{"formula": "Ga6 In2 Se7 Te1", "sg": "P3m1, no. 156", "xc": "MACE-MPA-0+D3(BJ) (machine-learned potential)", "heat of formation [eV atom⁻¹]": -0.5}
{"formula": "CdInAlO4", "sg": "R3m", "xc": "PBE", "remark": "doubtful: it includes the strain energy of another functional's geometry", "heat of formation [eV atom⁻¹]": -1.9}
{"formula": "Ca1 Nb4 O16 Sr1 Zr2", "sg": "C2, no. 5", "xc": "WC", "remark": "doubtful: it includes the strain energy of another functional's geometry", "heat of formation [eV atom⁻¹]": -3.0}
{"formula": "Ge2 Si4 Ti3", "sg": "C222, no. 21", "xc": "PBE", "heat of formation [eV atom⁻¹]": -0.5}
{"formula": "Al1 In2 O6 Sc1", "sg": "R3, no. 146", "xc": "PBE", "remark": "doubtful: it includes the strain energy of another functional's geometry", "heat of formation [eV atom⁻¹]": -2.3}
{"formula": "Ge2 N4 O1 S1 Si2", "sg": "Cm, no. 8", "xc": "PBE", "heat of formation [eV atom⁻¹]": -0.8}
{"formula": "Cd1 Hg1 Mg6 O12 Zn4", "sg": "P1, no. 1", "xc": "LDA", "remark": "doubtful: it includes the strain energy of another functional's geometry", "heat of formation [eV atom⁻¹]": -2.1}
{"formula": "Hf1 S1 Te1", "sg": "P3m1, no. 156", "case": "2D sheet, layer number N = 1", "xc": "rev-vdW-DF2", "heat of formation [eV atom⁻¹]": -1.3}
{"formula": "Al3 In1 O6", "sg": "R3, no. 146", "xc": "PBE+D3(BJ)", "remark": "doubtful: it includes the strain energy of another functional's geometry", "heat of formation [eV atom⁻¹]": -2.7}
{"formula": "Ag1 Cu1 Pt1 Zn1", "sg": "Pmm2, no. 25", "xc": "r²SCAN", "heat of formation [eV atom⁻¹]": -0.1}
{"formula": "In1 Li1 Se2", "sg": "Pna21, no. 33", "xc": "r2SCAN+rVV10", "heat of formation [eV atom⁻¹]": -1.0}
{"formula": "Ge1 Sb2 Se1 Te3", "sg": "R3m, no. 160", "case": "2D sheet, layer number N = 1", "xc": "r2SCAN+rVV10", "remark": "doubtful: it includes the strain energy of another functional's geometry", "heat of formation [eV atom⁻¹]": -0.1}